Simulation summary

r²SCAN+D3(BJ) run on beta-SeO2 (Pmc21), +1.6% biaxial strain in the (001) plane finished: frequency of the lowest Γ-point optical mode (negative values denote imaginary frequencies) = 40.79 1/cm
DFT-PBEsol run on Mg3Pb4S7 (R-3m), +1.5% uniaxial strain along [0001] finished: frequency of the lowest Γ-point optical mode (negative values denote imaginary frequencies) = 31.29 1/cm